Calculated properties

1. Si solute at the Σ3 (112)[1-10] STGB in fcc Cu, substituting for Cu 3.0 Å from the boundary plane, one solute atom per 0.63 nm²: r2SCAN meta-GGA (remark: this method missed its lab check) segregation energy from a substitutional site in bulk Cu (negative if bound) -0.11 eV